Computed values

Calculations on Pb_{Si} (site 3 of 3) in β′-Mg9Si5 (substitution level 1/10) with optB88-vdW yield a density of states within about 0.4 eV of the Fermi energy of 0.105 states/eV per atom.
Calculations on neutral V_{W} (site 3 of 3) in C8Si5W3 [No. 8] (simulation box of 32 atoms) with GGA-PBEsol yield a density of states within about 0.4 eV of the Fermi energy of 0.189 states/eV per atom.
With r²SCAN, we obtain for P substituting for Se in TaPtSe2Te2 [P-3m1] (1 in 8) a density of states within about 0.4 eV of the Fermi energy of 0.362 states/eV per atom.
With vdW-DF2, we obtain for Ga_{Zn} in AuCu2Zn [No. 25] (substitution level 1/8) a density of states within about 0.4 eV of the Fermi energy of 0.286 states/eV per atom.
Calculations on Nb substituting for Zr in Zr4NiCu [I422] (1 in 16) with r²SCAN yield a density of states within about 0.4 eV of the Fermi energy of 1.090 states/eV per atom.
Calculations on Sr substituting for La in La2NiAl4Ge2 [I4/mmm] (1 in 8) with WC yield a density of states within about 0.4 eV of the Fermi energy of 0.448 states/eV per atom.
Calculations on neutral Ta_{Al} in Al2TaZn [No. 123] (simulation box of 32 atoms) with BEEF-vdW yield a density of states within about 0.4 eV of the Fermi energy of 0.426 states/eV per atom.
With BEEF-vdW, we obtain for Ta_{Ge} in A15 GeNb3 (substitution level 1/8) a density of states within about 0.4 eV of the Fermi energy of 0.981 states/eV per atom.
With r²SCAN, we obtain for AuMnZn2 [No. 119] a density of states within about 0.4 eV of the Fermi energy of 0.341 states/eV per atom, a degree of spin polarisation around E_F of -22.77 % and a largest single-site spin moment (m_max) of 4.063 μB.
With GGA-PBEsol, we obtain for neutral Zr_{Fe} in C15 Fe2Zr [No. 227] (simulation box of 24 atoms) a density of states within about 0.4 eV of the Fermi energy of 1.040 states/eV per atom, a degree of spin polarisation around E_F of -14.57 %, a net spin magnetisation per cell of 19.04 μB and a largest single-site spin moment (m_max) of 1.580 μB.
With GGA-PBEsol, we obtain for vanadium substituting for titanium (next to 8 Al, 1 Ta and 3 Ti) in Al6TaTi5 [No. 65] (substitution level 1/15) a density of states within about 0.4 eV of the Fermi energy of 0.779 states/eV per atom.
With GGA-PBEsol, we obtain for NiSc2Zn [No. 123] a density of states within about 0.4 eV of the Fermi energy of 0.711 states/eV per atom.
Calculations on Au2BiIn2Sn [No. 160] with TASK yield a density of states within about 0.4 eV of the Fermi energy of 0.334 states/eV per atom.
With r²SCAN, we obtain for In_{Mg} in Au2MgSc3 [No. 26] (substitution level 1/4) a density of states within about 0.4 eV of the Fermi energy of 0.608 states/eV per atom.
Calculations on BiCuPd6 [No. 123] with DFT-LDA yield a density of states within about 0.4 eV of the Fermi energy of 0.911 states/eV per atom.
With GGA-PBEsol, we obtain for Hf6NS [No. 163] a density of states within about 0.4 eV of the Fermi energy of 0.521 states/eV per atom.
With r²SCAN, we obtain for BaGa4 [No. 139] (remark: doubtful) a density of states within about 0.4 eV of the Fermi energy of 0.242 states/eV per atom.
With optB86b-vdW, we obtain for neutral V_{Cu} in CuRhSi2Zr [No. 119] (simulation box of 25 atoms) a density of states within about 0.4 eV of the Fermi energy of 0.494 states/eV per atom.
Calculations on HfNNb [No. 129] with GGA-PBEsol yield a density of states within about 0.4 eV of the Fermi energy of 0.486 states/eV per atom.
Calculations on CoPdO3 [R-3] with SCAN+rVV10 yield a density of states within about 0.4 eV of the Fermi energy of 0.695 states/eV per atom.
Calculations on Bi_{Ti} (7-fold site) in Se4Ti5 [No. 87] (dopant: Bi, 10%) with BEEF-vdW yield a density of states within about 0.4 eV of the Fermi energy of 0.760 states/eV per atom.
With r²SCAN+rVV10+SOC, we obtain for neutral V_{N} (site 1 of 2) in Al2C3N3Zr8 [No. 164] (simulation box of 48 atoms) a density of states within about 0.4 eV of the Fermi energy of 0.311 states/eV per atom.
Calculations on neutral V_{Fe} (6-fold site) in Co2Fe [No. 160] (simulation box of 24 atoms) with GGA-PBEsol yield a density of states within about 0.4 eV of the Fermi energy of 1.032 states/eV per atom, a degree of spin polarisation around E_F of -50.26 %, a net spin magnetisation per cell of 44.1 μB and a largest single-site spin moment (m_max) of 2.829 μB.
Calculations on Ag substituting for Ti in Ti2GaC MAX phase [P63/mmc] (1 in 16) with r²SCAN yield a density of states within about 0.4 eV of the Fermi energy of 0.460 states/eV per atom.